DFT results

YNi4Cu (#216) by HISS -> calculated band gap 0.0 eV
Mg2LaHgP3 (#194) by PBE0 -> calculated band gap 1.2 eV
MgHgS2 (#160), external pressure of 2 GPa by r²SCAN -> calculated band gap 1.2 eV
LaNiAgGa (R3m) by SevenNet-0 (machine-learned potential) -> elastic constant C44 21.80 GPa, Poisson's ratio (Hill average) 0.374, longitudinal speed of sound in a polycrystal 3.594 km/s, transverse speed of sound in a polycrystal 1.612 km/s, elastic Debye temperature 197.6 K
LiYSSe (#160) by WC -> calculated band gap 1.6 eV
CuGaC4N4 (P-43m) by r2SCAN+D3(BJ)-ATM -> volume 19 Å³ per atom
SnBi2Se2Te2 (#160), biaxial ε_∥ = -1.6%, (0001) plane by optB86b-vdW -> energy relative to the unstrained cell 3.476 meV/atom, mean in-plane stress, positive in tension -1.105 GPa
Hg5Se2Te3 (#160), -0.75% uniaxial deformation along [1-100] by GGA-PBEsol (remark: without LO-TO splitting) -> top optical phonon 165 cm⁻¹
Al3PAsSb (C222) by PET-OMat-S (machine-learned potential) -> lowest optical phonon at the zone centre (negative if imaginary) 73.19 cm⁻¹, mean lattice thermal conductivity at 300 K 21.38 W/(m K), mean lattice thermal conductivity at 300 K with a single isotope of each element 21.66 W/(m K)
Sn2S3Te (#156) by rev-vdW-DF2 (remark: without LO-TO splitting) -> top optical phonon 304 cm⁻¹
In5P3As2 (#44) by GFN1-xTB (tight binding) -> shear modulus (Hill average) 20.36 GPa, Young's modulus (Hill average) 55.01 GPa, Poisson's ratio (Hill average) 0.351, Vickers hardness (empirical estimate) 3.074 GPa, longitudinal speed of sound in a polycrystal 4.210 km/s, transverse speed of sound in a polycrystal 2.018 km/s
SrCaNBr (#10) by rev-vdW-DF2 -> highest zone-centre vibration of the computed cell 442.6 cm⁻¹
Ca2Pd3Si (#166) by HSE06 -> density of states within about 0.2 eV of the Fermi level 0.187 states/eV per atom, shear modulus (Hill average) 38.05 GPa, Young's modulus (Hill average) 101.0 GPa, elastic constant C11 162.4 GPa, elastic constant C12 61.33 GPa, elastic constant C13 60.42 GPa
YMg2Si2 (#12) by GGA-PBEsol -> energy of formation -0.4 eV per atom
Ag2GeSe2Te (#36) by PET-OMat-S (machine-learned potential) (remark: without LO-TO splitting) -> top optical phonon 261 cm⁻¹
Cu2CrBr6 (#148) by r2SCAN+rVV10 -> net moment 0.4 μB per atom
MgPt2Zn3 (#191) by HSE06 (remark: without LO-TO splitting) -> top optical phonon 285 cm⁻¹
Nb2Pt (#140) by PET-MAD-S 1.6 (machine-learned potential) -> lowest optical phonon at the zone centre (negative if imaginary) 89.10 cm⁻¹
CdBe3Te4 (#25) by GW (G0W0 from HSE06) -> calculated smallest direct gap 2.845 eV
CdCo2P2 (I4/mmm), +1.5% biaxial strain in the (100) plane, other dimensions held by GGA-PBEsol -> density of states within about 0.2 eV of the Fermi level 0.645 states/eV per atom, energy relative to the unstrained cell 6.952 meV/atom, mean in-plane stress, positive in tension 5.362 GPa
CdZn2In2O6 (#160), biaxial ε_∥ = +3%, (11-20) plane by GGA-PBEsol -> mean in-plane stress, positive in tension 5.181 GPa
LaCu2Zn2 (I4/mmm), +1% biaxial strain in the (110) plane by LDA -> calculated band gap 0.0 eV
CsK4F5 (#12) by GGA-PBEsol -> mean electronic relative permittivity 2.130, long-wavelength refractive index (mean over directions) 1.459
Mo3AsP2 (P-6m2) by PET-OMat-S (machine-learned potential) -> volume 15 Å³ per atom